Calculated properties

| crystal | symmetry | system | functional | remark | energy of formation [eV] |
|---|---|---|---|---|---|
| Bi3SbSTe5 | Cm | neutral Te vacancy (site 3 of 5), 30-atom cell, from the pure elements | rVV10 | - | 1.6 |
| SnGeSi₂O₈ | P-4 | neutral V_O (next to 1 Si), 24-atom supercell, elemental reference states | r2SCAN | - | 3.5 |
| GaInSc₂N₄ | Pmmm | neutral V_In, 32-atom supercell, elemental reference states | PBEsol | - | 3.6 |
| CsPd2F5 | C2/m | neutral He interstitial, 32-atom cell, from the pure elements | PBEsol | doubtful: it relaxed to a cell whose proportions differ from the given one's by over 8% | 0.1 |
| Cu₂Pd₅Sb | Fmmm | neutral V_Pd (site 1 of 3), 32-atom supercell, elemental reference states | HSE06 | doubtful: it includes the strain energy of another functional's geometry | 1.0 |
| Bi₄InSe₇ | P-3m1 | neutral V_Se (site 2 of 4), 36-atom supercell, elemental reference states | optPBE-vdW | doubtful: it includes the strain energy of another functional's geometry | 1.0 |
| ZrAsS | C2/m | neutral V_Zr, 30-atom supercell, elemental reference states | rMS-RPBEl | doubtful: it includes the strain energy of another functional's geometry | 6.0 |
| M-type hexaferrite Fe₁₂SrO₁₉ | - | neutral V_O (site 5 of 5), 64-atom supercell, elemental reference states | BEEF-vdW | doubtful: it includes the strain energy of another functional's geometry | 2.5 |
| Ga₇Ag₂Sr₃ | C2/m | neutral V_Sr (20-fold site), 36-atom supercell, elemental reference states | PET-OMAD-S (machine-learned potential) | - | 2.5 |
| MgCd5S2Se4 | R3 | neutral S vacancy (next to 4 Cd), 24-atom cell, from the pure elements | SevenNet-l3i5 (machine-learned potential) | - | 2.8 |
| LaYAgZn | P4mm | neutral Ag interstitial, 32-atom cell, from the pure elements | HSE06 | doubtful: it includes the strain energy of another functional's geometry | 1.7 |
| Sr2Pt4Al3Si | C222 | neutral Si-on-Al antisite (4-fold site), 30-atom cell, from the pure elements | PET-MAD-S 1.6 (machine-learned potential) | - | 0.3 |
| SrMg6Zn4 | P-6m2 | neutral Mg interstitial, 33-atom cell, from the pure elements | TM | doubtful: it includes the strain energy of another functional's geometry | 1.6 |
| Hg₃Cd₂S₃Se₂ | Imm2 | neutral V_Hg (site 3 of 3), 30-atom supercell, elemental reference states | PET-OMAD-S (machine-learned potential) | - | 2.4 |
| SnGe5Te6 | Pm | neutral Te interstitial, 24-atom cell, from the pure elements | r²SCAN+SOC | doubtful: it includes the strain energy of another functional's geometry | 2.3 |
| Zr3Co8Ni | Cm | neutral Co vacancy (site 2 of 4), 36-atom cell, from the pure elements | HSE06 | doubtful: it includes the strain energy of another functional's geometry | 1.8 |
| Tl₂FrCl₃ | I4/mmm | neutral V_Cl (next to 1 Fr and 5 Tl), 30-atom supercell, elemental reference states | SOGGA | - | 3.1 |
| Ga₅RhZr₃ | P31m | neutral V_Ga (9-fold site), 27-atom supercell, elemental reference states | r²SCAN+rVV10 | - | 1.8 |
| Ga₃ZnY₃Ge₂ | P31m | neutral V_Y, 27-atom supercell, elemental reference states | PBEsol | - | 2.6 |
| Pd₃Fe | I4/mmm | neutral V_Fe, 32-site supercell, μ_Fe at the Fe-rich limit | r2SCAN | doubtful: it includes the strain energy of another functional's geometry | 1.8 |
| Y5Zr3N8 | R-3m | neutral Y vacancy (site 2 of 3), 32-atom cell, from the pure elements | HSE06 | doubtful: it includes the strain energy of another functional's geometry | 4.8 |
| MgLa2InN | P4/mmm | neutral In interstitial, 30-atom cell, from the pure elements | rev-vdW-DF2 | doubtful: it includes the strain energy of another functional's geometry | 2.5 |
| Ti3ZnCN | P-3m1 | neutral N vacancy, 48-atom cell, from the pure elements | vdW-DF2 | doubtful: it includes the strain energy of another functional's geometry | 3.5 |
| MgPb2SnS4 | P-1 | neutral Mg interstitial, 32-atom cell, from the pure elements | rev-vdW-DF2 | doubtful: it includes the strain energy of another functional's geometry | 1.0 |
| SrPd3Au2 | P6/mmm | neutral Sr vacancy, 36-atom cell, from the pure elements | PBEsol | - | 4.7 |
| MgAl2Se4 | I-4 | neutral Al vacancy (site 1 of 2), 35-atom cell, from the pure elements | HSE06 | doubtful: it includes the strain energy of another functional's geometry | 5.7 |
| AlGa₃Sb₄ | Pm | neutral V_Sb (site 4 of 4), 32-atom supercell, elemental reference states | LDA | doubtful: it includes the strain energy of another functional's geometry | 3.3 |
| PbTi2SnO6 | Amm2 | neutral H interstitial, 30-atom cell, from the pure elements | PET-OMat-S (machine-learned potential) | - | 0.9 |
| GaLi₃Cs₂O₄ | Ibam | neutral Ga_Li (site 1 of 2), 40-atom supercell, elemental reference states | PBEsol | - | 3.7 |
| Sc2Pd3Al | P-3m1 | neutral Pd vacancy (next to 1 Al, 6 Pd and 7 Sc), 48-atom cell, from the pure elements | MACE-MPA-0 (machine-learned potential) | - | 2.1 |
| C₂BiO₃ | C2/m | neutral V_O (1-fold site), 36-atom supercell, elemental reference states | HSE06+D3(BJ) | doubtful: it includes the strain energy of another functional's geometry | 3.9 |
| SnZn₂AuSr | I4mm | neutral V_Sr, 25-atom supercell, elemental reference states | MS1 | doubtful: it includes the strain energy of another functional's geometry | 3.4 |